ScZr3S in Pm-3m by AM05 → DOS near EF (about ±0.4 eV) 0.917 states/eV per atom